r2SCAN predicts that bromine trapped by the molybdenum vacancy in molybdenum mononitride [Pnma] (Br next to 5 Mo and 6 N, host N displaced off the lattice sites) has a shortest Br-Mo interatomic distance of 2.37 Å, a shortest Br-N interatomic distance of 2.70 Å, a d(Br–V_N) with the vacancy at the nearest ideal N site of 0.71 Å and an off-centre distance of Br from the nearest Mo vacancy site of 1.5 Å.